When a neutral Cd-site vacancy (site 3 of 3) in Cd5ZnS6 [R3, #146] (24-atom supercell) is calculated with DFT-HSE06 (remark: doubtful: the moment doesn't fit the electron count, so bands are partly filled on this k-mesh), the computed widest band gap in the vicinity of the Fermi level is 1.939 eV, the computed E_LUMO − E_HOMO is 0.000 eV, the net spin magnetisation per cell is 1.016 μ_B and the maximum spin magnetic moment on a single atom is 0.273 μ_B. We ran HISS on a neutral K interstitial in KCr5S8 [C2/m] (28-atom cell) (remark: not the ground state) and found that its computed widest band gap in the vicinity of the Fermi level is 1.532 eV, its computed E_LUMO − E_HOMO is 0.452 eV, its net spin magnetisation per cell is 31 μ_B and its maximum spin magnetic moment on a single atom is 3.386 μ_B. When a neutral Cd-site vacancy (site 4 of 6) in Cd2SeTe [Pm, #6] (24-atom supercell) is calculated with DFT (LDA), the computed widest band gap in the vicinity of the Fermi level is 0.359 eV and the computed E_LUMO − E_HOMO is 0.000 eV. We ran LAK on Ca4N2ClI [R-3m, #166] and found that its computed widest band gap in the vicinity of the Fermi level is 2.866 eV and its computed E_LUMO − E_HOMO is 2.866 eV. When Zn substituting for Cr in Ba2CrNbO6 [Fm-3m] (1 in 4) is calculated with DFT-HSE06 (remark: not the ground state), the computed widest band gap in the vicinity of the Fermi level is 3.219 eV, the computed E_LUMO − E_HOMO is 0.000 eV, the net spin magnetisation per cell is 8 μ_B and the maximum spin magnetic moment on a single atom is 2.467 μ_B. When Zn8CS7 [Cm, #8] (pair in the close arrangement) is calculated with r2SCAN+rVV10, the computed widest band gap in the vicinity of the Fermi level is 2.294 eV and the computed E_LUMO − E_HOMO is 0.000 eV. When a neutral P-on-Sb antisite defect in In5P3Sb2 [C2, #5] (40-atom supercell) is calculated with DFT-HSE06, the computed widest band gap in the vicinity of the Fermi level is 0.799 eV and the computed E_LUMO − E_HOMO is 0.799 eV. When a neutral P-site vacancy (site 7 of 7) in In3GaAl3P7 [Cm, #8] (42-atom supercell) is calculated with DFT-HSE06, the computed widest band gap in the vicinity of the Fermi level is 0.477 eV and the computed E_LUMO − E_HOMO is 0.000 eV.